compound & symmetry & system & theory & remark & hole mass (harmonic mean over directions) [m_e] \\
\hline
ordered Mg0.75Zn0.25S0.75Se0.25 & #25 & -1% equibiaxial strain in (001) & WC & doubtful & 0.890 \\